Calculated properties

hexagonal La2O3 [P-3m1], Si on La's site next to Sr on La's site by r²SCAN => association energy for (Si_La-Sr_La)^{×} from Si_La^{•} + Sr_La′ (isolated defects minus complex) 0.33 eV, association energy for (Si_La-Sr_La)′′ from Si_La′ + Sr_La′ (isolated defects minus complex) 0.00 eV
TiW3 [Fm-3m], neutral W vacancy, site 8c at 0.25 0.25 0.25, W-rich by r²SCAN => energy of formation with atoms fixed at their unrelaxed positions 3.65 eV, change in net magnetic moment 0.0 Bohr magnetons
B-tantalum(V) oxide, Y dopant on a Ta site (Y_Ta) by r2SCAN with HSE06 band edges (remark: further charges may be stable) => number of unpaired electrons in the 0 charge state 0.00, number of unpaired electrons in the -1 charge state 1, number of unpaired electrons in the -2 charge state 0.00
(1 1 0) rock-salt barium monotelluride surface, terminated by BaTe over BaTe, from the bulk band edges by HSE => ionisation energy 4.82 eV; vs experiment: BaTe (cubic, Fm-3m): ionisation energy 4.8 eV (298 K, photoelectric threshold)
orthorhombic Ag2SnSeS2 [Cmc21, orthorhombic], Al dopant on a Sn site (Al_Sn), Δμ at the growth limit of lowest defect ΔH_f by r2SCAN+rVV10 with HSE06 band edges => formation energy for E_F in the middle of the band gap 0.57 eV
rhombohedral calcium zirconium trioxide [R3c, rhombohedral], neutral O-site vacancy (V_O), O-rich growth conditions by r²SCAN => energy of formation with atoms fixed at their unrelaxed positions 7.14 eV, change in net magnetic moment 0.0 Bohr magnetons
alpha-quartz silicon(IV) oxide, C–K complex (C_O–K_i) by HSE => charge-state transition level (+/0) referenced to the VBM 3.40 eV, charge-state transition level (+/0) under the CBM 4.38 eV, charge-state transition level (0/−) referenced to the VBM 4.19 eV, charge-state transition level (0/−) under the CBM 3.60 eV
Nb21S8 [I4/m], (310) surface, ending in Nb over Nb and Nb by r²SCAN => shift of the outer Nb atoms toward the vacuum, relative to the slab midplane -0.12 Å
triclinic MgMo3S4 [P-1, triclinic], Mo-site vacancy (V_Mo), crystallographic site 2i, (x, y, z) = (0.46, 0.1, 0.77) by r2SCAN with HSE06 band edges (remark: further charges may be stable) => number of unpaired electrons in the 0 charge state 0.00, number of unpaired electrons in the -1 charge state 1, number of unpaired electrons in the -3 charge state 1
(1 0 0) tetragonal SrMgSbF surface [P4/nmm, tetragonal], terminated by SrMgSbF over SrMgSbF, from the bulk band edges by HSE => electron affinity χ 2.39 eV
(0 0 1) tetragonal lanthanum oxytelluride surface [I4/mmm, tetragonal], terminated by a half layer of Te over La, from the bulk band edges by HSE => ionisation energy 6.37 eV
4H-Ge [P63/mmc], Al on Ge's site, site 4e at 0 0 0.09 by r2SCAN with HSE06 band edges => charge-state transition level (0/−) referenced to the VBM 0.02 eV, charge-state transition level (0/−) under the CBM 0.55 eV; vs experiment: Ge (Fd-3m): defect level above the valence band 0.01 eV (for Al, acceptor ionization energy); Ge (diamond, Fd-3m): defect level above the valence band 0.0102 eV (for Al, acceptor, substitutional)
(0 1 0) orthorhombic Ca2RuIrGe2 surface [Ibam, orthorhombic], terminated by Ca over Ge by r²SCAN => surface formation energy 0.48 J m-2
monoclinic GaAlTe3 [Cc, monoclinic], Ga-site vacancy (V_Ga) by HSE (remark: further charges may be stable) => charge-state transition level (+/−) referenced to the VBM 0.46 eV, charge-state transition level (+/−) under the CBM 0.94 eV, charge-state transition level (−/2−) referenced to the VBM 0.94 eV, charge-state transition level (−/2−) under the CBM 0.46 eV, charge-state transition level (2−/3−) referenced to the VBM 1.21 eV, charge-state transition level (2−/3−) under the CBM 0.20 eV
orthorhombic Ag2GeTeS2 [Imm2, orthorhombic], Ag-site vacancy (V_Ag) by r2SCAN+rVV10 with HSE06 band edges => charge-state transition level (0/−) referenced to the VBM 0.03 eV, charge-state transition level (0/−) under the CBM 0.95 eV
rock-salt HoSe [Fm-3m], (111) surface, ending in Se over Ho by r²SCAN => work function φ 4.92 eV
BaHf2O5 [C2/m], Hf vacancy, site 4i at 0.29 0 0.13 by r2SCAN with HSE06 band edges => number of unpaired electrons in the -1 charge state 1, number of unpaired electrons in the -2 charge state 0.00, number of unpaired electrons in the -4 charge state 0.00
(0 1 0) triclinic AgRu2(P2O7)2 surface [P-1, triclinic], terminated by a half layer of AgRu over O by r²SCAN => surface formation energy 1.18 J m-2
monoclinic sodium zinc orthophosphate [P21/c, monoclinic], Zn on the Na site (Zn_Na), Δμ at the growth limit of lowest defect ΔH_f by r2SCAN with HSE06 band edges => defect formation energy of the +1 charge state for E_F at the valence band edge -2.97 eV, defect formation energy of the 0 charge state for E_F at the valence band edge 1.80 eV, defect formation energy of the -1 charge state for E_F at the valence band edge 6.66 eV
rhombohedral ScSbSe3 [R3m, rhombohedral], Sb on the Se site (Sb_Se), 3a site at x = 0, y = 0, z = 0.82, growth conditions giving the lowest defect formation energy by r2SCAN+rVV10 with HSE06 band edges => defect formation energy of the 0 charge state for E_F at the valence band edge 0.37 eV, defect formation energy of the -1 charge state for E_F at the valence band edge 0.38 eV
HfO2 [P42/nmc], Ni on Hf's site by r2SCAN with HSE06 band edges (remark: further charges may be stable) => number of unpaired electrons in the -4 charge state 0.00
SrCuF6 [R-3m], (11-20) surface, ending in 2 F over SrCuF2 by r²SCAN (remark: The work function lies outside the usual range, so it may be wrong) => local moment on the copper atoms nearest the surface 0.45 Bohr magnetons
SrAl [P63/mmc] by r2SCAN+rVV10 => E_f -0.23 eV/atom
orthorhombic Mg3Nb2O8 [Cmce, orthorhombic], Mg-site vacancy (V_Mg), Wyckoff 8e, fractional coordinates (0.25, 0.13, 0.25), defect formation energy minimized over allowed chemical potentials by r2SCAN with HSE06 band edges => defect formation energy of the +1 charge state for E_F at the valence band edge 2.99 eV, defect formation energy of the -1 charge state for E_F at the valence band edge 6.14 eV, defect formation energy of the -2 charge state for E_F at the valence band edge 7.82 eV